Within DFT-PBEsol, Mg<sub>2</sub>Sn<sub>5</sub> (100) (space group P4/mbm) (10.4 Å thick film) is found to have a specific surface energy of 0.49 J/m².